Computed values

Formula & Case & Method & Remark & Result \\
\hline
Au 6-mer on clean Si(100) reconstructed p(2×2) with buckled dimers & lowest form found, unreacted with the surface & r2SCAN+rVV10 & this method missed its lab check; a larger cell may hold a lower, longer shape; rests on an intact structure that is metastable against reacting with the surface & formation energy per metal atom (reference: bulk metal) -0.05 eV; energy released per atom on forming the adsorbed cluster from free gas-phase atoms (positive if exothermic) 3.87 eV; reaction energy for dissociation into adsorbed fragments of 4 and 2 atoms 0.69 eV; reaction energy for dissociation into adsorbed fragments of 3 and 3 atoms 0.65 eV \\
adsorbed palladium cluster of 6 atoms on the clean Ti-terminated TiN(111) surface & lowest form found, unreacted with the surface & RPBE & the same calculation in r2SCAN+rVV10 missed its lab check; a larger cell may hold a lower, longer shape; the slab's magnetism may be an artefact; this method wrongly makes the bulk metal magnetic & formation energy per metal atom (reference: bulk metal) -1.04 eV \\